Computed values

Ru(0001), with a full layer of H in fcc hollows, surface Ru atom (bonded to 2 H and 9 Ru, and to N of the adsorbate; level with the adsorbate-free surface's top heavy atom; one of 3 alike) beside intact adsorbed NH, coverage 0.99 per nm² by r²SCAN on r²SCAN+rVV10 geometries (remark: at best metastable, as a reacted form is lower; a bond of the surface opens) => Ru Bader charge (ground state) 0.31 e, Bader atomic charge q(Ru) in the core-hole final state, hole charge counted -0.02 e